We ran DFT-PBE on SnGeSi4N8 (space group Pm, #6) (under uniaxial strain of +2.4% in the [100] direction) and found that its elastic strain energy is 3.991 meV atom⁻¹ and its uniaxial stress σ (positive in tension) is 4.639 GPa.
When SnSi11 (space group C222, #21) is calculated with GFN1-xTB (tight binding), the volume per atom is 17.2 Å³/atom.